Simulation summary

At the r²SCAN+rVV10 level, anatase-phase TiO2 with 2 Zn substituted for Ti and 2 O atoms removed in a cell of 8 formula units (lowest-energy configuration found, zero stress, space group P21, axes of the ideal anatase cell with a ≤ b) (remark: this method missed its lab check; the anatase cell is probably only metastable; the anatase cell is partly reconstructed) shows a soft-mode wavenumber along a of 437 1/cm, a soft-mode frequency along the b axis of 123 1/cm, a c-axis soft-mode frequency of 239 1/cm, a soft-mode fraction of the ionic dielectric tensor component ε_ion,aa of 0.17, a Δε_soft/ε_ion along b of 0.27 and a fraction of the c-axis ionic permittivity due to the soft mode of 0.10.

According to LDA, TiO2:Y (rutile, 2 Y_Ti + 1 V_O in 8 f.u.) (lowest-energy site configuration examined, film of (001) orientation biaxially strained to -2%, C2 space group, axes as in ideal rutile with b ≥ a) (remark: the same calculation in r2SCAN+rVV10 missed its lab check; the cell is polar, so this may be a frozen ferroelectric's response; its symmetry isn't settled; r2SCAN+rVV10 missed a lab check of how strain shifts anatase's soft mode; undoped rutile TiO2 comes out much too soft) has a soft-mode wavenumber along a of 15 1/cm, a soft-mode frequency along the b axis of 15 1/cm, a c-axis soft-mode frequency of 15 1/cm, a soft-mode fraction of the ionic dielectric tensor component ε_ion,aa of 0.49, a Δε_soft/ε_ion along b of 0.49 and a fraction of the c-axis ionic permittivity due to the soft mode of 0.32.

According to r²SCAN+rVV10, rutile TiO2 ((100) film clamped to the lattice of RuO2, space group Pnn2, the ideal rutile cell's axes) (remark: this method missed its lab check; the cell is polar, so this may be a frozen ferroelectric's response; r2SCAN+rVV10 missed a lab check of how strain shifts anatase's soft mode; undoped rutile TiO2 comes out much too soft) has a soft-mode wavenumber along a of 158 1/cm, a soft-mode frequency along the b axis of 166 1/cm, a c-axis soft-mode frequency of 212 1/cm, a soft-mode fraction of the ionic dielectric tensor component ε_ion,aa of 0.94, a Δε_soft/ε_ion along b of 0.93 and a fraction of the c-axis ionic permittivity due to the soft mode of 0.98.

At the GGA-PBEsol level, the perovskite phase of SrHfO3 ((111) film at 0% biaxial strain, space group Pnma, pseudocubic axes a ≤ b ≤ c) (remark: the same calculation in r2SCAN+rVV10 missed its lab check; r2SCAN+rVV10 missed a lab check of how strain shifts anatase's soft mode) shows a soft-mode wavenumber along a of 123 1/cm, a soft-mode frequency along the b axis of 131 1/cm, a c-axis soft-mode frequency of 131 1/cm, a soft-mode fraction of the ionic dielectric tensor component ε_ion,aa of 0.26, a Δε_soft/ε_ion along b of 0.12 and a fraction of the c-axis ionic permittivity due to the soft mode of 0.12.